DFT results

crystal & symmetry & case & theory & remark & result \\
\hline
Al$_{3}$Ni$_{2}$ & P$\bar{3}$m1, #164 & vacancy-mediated migration of Ru, substitutional on the Al site, paired with V_Al & optB86b-vdW on r2SCAN geometries & - & Ru magnetic moment at the saddle point 0 Bohr magnetons \\
hydroxylated wurtzite ZnO(0001), with 5.6 bridging OH per nm² & - & C atom (in C8H21N2Sn; bonded to 3 C and Sn) of the adsorbed product of the step O-H* + Sn(tBu)(NMe2)3 → O-Sn(tBu)(NMe2)2* + HNMe2, coverage 0.92 per nm² & r2SCAN ΔSCF on r2SCAN+rVV10 geometries & not checked against measurements; the slab has an unscreened polarization field; the product may have lower forms & core-level C 1s binding-energy shift (relative to C bonded to 3 C and Sn in gaseous Sn(tBu)(NMe2)3) -2.13 eV; initial-state part of the C 1s shift (relative to C bonded to 3 C and Sn in gaseous Sn(tBu)(NMe2)3) -1.14 eV; final-state (screening) part of the C 1s shift (relative to C bonded to 3 C and Sn in gaseous Sn(tBu)(NMe2)3) -0.99 eV \\
hydroxylated h-La$_{2}$O$_{3}$(0001) with 10.0 OH/nm² & - & reaction O-ZrCl3* + H2O → O-ZrCl2(OH)* + HCl (co-reactant's ligand exchange; following O-H* + ZrCl4 → O-ZrCl3* + HCl; the grafted Zr is bonded to one O and two OH of the surface), surface supercell of 1.20 nm² & ωB97M-V//r2SCAN+rVV10 & not checked against measurements & binding energy before reaction (negative if bound) -0.89 eV; net reaction energy including product desorption, from separated reactants to separated products 0.61 eV; pre-desorption reaction energy, from separated reactants to adsorbed products 0.11 eV; desorption energy of the gaseous product 0.50 eV \\
(0001)-oriented β-Si$_{3}$N$_{4}$ with 6.0 NH$_{2}$ and 6.0 NH surface species per nm² & - & band of the wag of CH2 bonded to C and Ru (the higher in wavenumber of 2 such; one mode per cell) at the reacting site after the step Ru(dmbd)(CO)3 → Ru(dmbd)(CO)2* + CO (dmbd = 2,3-dimethylbutadiene), simulation cell of 1.5 nm² & rev-vdW-DF2 & not checked against measurements; the product may have lower forms & integrated IR absorption intensity per cell, polarised along the surface normal 0.1 km/mol \\
reaction O$_{2}$* → 2 O* on Ir(211) precovered with 1.6 MeCp per nm² & - & A = 1.82 nm² & rev-vdW-DF2 & this method missed its lab check on clean surfaces' barriers; an adsorbed state may be short-lived; no saddle was found on the path & barrier along the proposed path, relative to the adsorbed reactant 0.00 eV \\
W(CO)$_{6}$ on a Ge(100)-(2×1) slab whose dimers each hold one OH and one H, with all OH on the same side of the row & - & molecular adsorption, coverage 0.78 nm⁻² & HSE06-D3//r2SCAN+rVV10 & not checked against measurements & adsorption energy, defined as E(adsorbate/surface) − E(surface) − E(free adsorbate) -0.67 eV \\
ZnTe & F-43m & Al on Zn's site next to interstitial H, charge 0, C3v symmetry, atom: the defect's Al, with 1 H and 4 Te as neighbours & r2SCAN & - & Einstein frequency along the stiffest axis (all other atoms fixed) 335 1/cm; Einstein wavenumber along the intermediate principal axis (all other atoms fixed) 304 1/cm; lowest principal Einstein frequency of the atom with the rest of the lattice held fixed 303 1/cm \\
MgCp2 adsorbed on 4H-SiC(0001), with one H on each top Si atom & - & coverage 1.02 per nm², intact & RPBE-D3//r2SCAN+rVV10 & not checked against measurements & adsorption energy, defined as E(adsorbate/surface) − E(surface) − E(free adsorbate) -0.33 eV \\
(2×1) Si(100) with one bromine atom chemisorbed on each atom of the surface dimers & - & etch step (*Si)2(*SiBr)SiBr + H2O(g) → (*Si)2SiBr(OH) + *SiHBr (H2O breaking the Si-Si dimer bond), in-plane cell area of 1.18 nm² & HSE06-D3(BJ)//r2SCAN+rVV10 & not checked against measurements & binding energy of the reactant to the surface (negative if bound) -0.24 eV \\
V_O filled by two H in amorphous InGaZnO$_{4}$ & - & site mean & HISS + transition-state theory with r2SCAN prefactors & a learned potential made the glass; not checked against measurements & log₁₀(k/s⁻¹), 2 M–H → M–H + hydroxyl via the lowest barrier, charge state 0, 100 °C -6.0; log₁₀(k/s⁻¹), 2 M–H → M–H + hydroxyl via the lowest barrier, charge state 0, 250 °C -0.5; log₁₀(k/s⁻¹), 2 M–H → M–H + hydroxyl via the lowest barrier, charge state 0, 400 °C 2.7 \\
bare Cu(100) & - & reaction H2 → H* + H* (dissociative adsorption), 1.01 nm² cell & r2SCAN+rVV10 & - & d(H–H) at the TS (bond cleaved) 1.08 Å; lower bound on the size of the imaginary frequency along the reaction coordinate at the TS 908 1/cm \\
amorphous oxide with a metal composition of In:Ga:Zn = 1:3:6 & - & Zn atom (bonded to 4 O; 3.50 Å from the defect) at an O vacancy (charge +2; the missing O was bonded to 1 Ga and 2 Zn; nearest metals Zn at 2.3 Å, Zn at 2.4 Å, Ga at 2.5 Å, Zn at 2.9 Å and Ga at 3.0 Å) & HSE06 on r2SCAN geometries & such values missed their lab check; a learned potential made the glass & ⁶⁷Zn C_Q 27.9 MHz \\
the reaction Al(EtCp)(CH3)2* → Al(EtCp)(CH3)* + CH3* on Al-terminated RuAl(100) & - & - & rev-vdW-DF2 & this method missed its lab check; an adsorbate's ring lies on the surface, and has nearly left its metal & barrier height from the adsorbed reactant to the transition state 0.95 eV \\
single Al adatom on monolayer h-BN under 1.5% of biaxial tension & - & - & transition-state theory on PBEsol with r2SCAN+rVV10's prefactor & the same calculation in r2SCAN+rVV10 missed its lab check on barriers; only a scale, as the barrier is under 3 kT & adatom hop rate per path along the easy diffusion direction at 25 °C 1.9e+11 s⁻¹; adatom hop rate per path along the easy diffusion direction at 100 °C 3.3e+11 s⁻¹; adatom hop rate per path along the easy diffusion direction at 250 °C 6e+11 s⁻¹; adatom hop rate per path along the easy diffusion direction at 400 °C 8.5e+11 s⁻¹ \\
short-circuited Pt(111)/wurtzite Al$_{0.67}$Sc$_{0.33}$N(0001)/Pt(111) capacitor & - & thickness 8 cation planes, zigzag-ordered alloy, fcc Pt electrode strained to the film, abrupt single-domain model, top-interface electrode layer adjacent to the film made entirely of Ti, polarization oriented toward the top interface & RPBE on r2SCAN+rVV10 geometries & not checked against measurements; an electrode reconstructed & E$_{z}$ in the film (+z along the out-of-plane polarization) -4.6 MV/cm \\
aqueous cleavage of the Si-O bond of Si(OSiH3)2(O⁻)-OSiH3 (a cluster model of SiO2 in an alkali) by acid hydrolysis with H3O⁺ & - & 3 extra explicit H2O, [etchant] = 1 M, associative pathway & ωB97M-V/C-PCM//B3LYP-D4 & this method missed its lab check & ΔG(separated reactants → reactant complex) at 25 °C -81.0 kJ mol⁻¹; ΔG for forming the first intermediate, an adduct, from the separate reactants at 25 °C -45.7 kJ mol⁻¹; relative Gibbs energy of the adduct INT2 (25 °C, separated reactants as zero) -11.0 kJ mol⁻¹; relative Gibbs energy of intermediate 3 (adduct, 25 °C, separated reactants = 0) -28.9 kJ mol⁻¹; G$_{rel}$ of the 4th TS (Si–O bond-breaking step, 25 °C, separated reactants as reference) -27.4 kJ mol⁻¹; Gibbs free energy of the product complex relative to the separated reactants at 25 °C -72.0 kJ mol⁻¹ \\